Computed values

[r2SCAN] NbMo (Pm-3m), (310) surface: E_surf = 3.10 J/m2
[r2SCAN] Mn₂Al₂As (C2/m, monoclinic), (10-1) facet: E_surf = 1.05 J/m2